formula & space group & system & functional & calculated energy band gap [eV] \\
\hline
BaSr5SSe3Te2 & Cm & -0.8% uniaxial strain along [100] & r2SCAN & 2.2 \\
RhLiCu4 & F-43m & - & HISS & 0.0 \\
Na$_2$YBiTe$_4$ & P2/m & +1% biaxial strain parallel to (100) & mBJ & 1.8 \\
MoRuAg & I4mm & - & LDA & 0.0 \\